DFT results

GaCr3TiSe8 (gallium chromium titanium selenide) (#160) by DFT (r2SCAN) => rms vibrational amplitude of gallium along a single axis at T = 0 K 0.042 Å, rms vibrational amplitude of chromium along a single axis at T = 0 K 0.043 Å, rms vibrational amplitude of titanium along a single axis at T = 0 K 0.045 Å, rms vibrational amplitude of selenium along a single axis at T = 0 K 0.041 Å
CsRb2PdF5 (P4/mbm), holes by r2SCAN + spin-orbit coupling (remark: The holes are so heavy that they may hop rather than move in bands, which the calculation assumes) => maximum S²σ/τ at 300 K 0.56 ×10¹⁰ W/(m K² s), maximum S²σ/τ at 600 K 0.57 ×10¹⁰ W/(m K² s), maximum S²σ/τ at 900 K 0.55 ×10¹⁰ W/(m K² s)
oxovanadium(V) phosphate (#85), valence-band holes by HSE06 + spin-orbit coupling (remark: The holes are so heavy that they may hop rather than move in bands, which the calculation assumes) => thermoelectric power (TEP) at 900 K with doping of 1e+18 per cubic centimetre 913 μV K⁻¹, thermoelectric power (TEP) at 900 K with doping of 1e+19 per cubic centimetre 714 μV K⁻¹, thermoelectric power (TEP) at 900 K with doping of 1e+20 per cubic centimetre 516 μV K⁻¹, thermoelectric power (TEP) at 900 K with doping of 1e+21 per cubic centimetre 317 μV K⁻¹
BaSrGeO4 (P212121) by DFT (r2SCAN) => elastic constant C11 143 GPa, elastic constant C12 39.9 GPa, elastic constant C13 47.6 GPa, elastic constant C22 153 GPa, elastic constant C23 49.2 GPa, elastic constant C33 149 GPa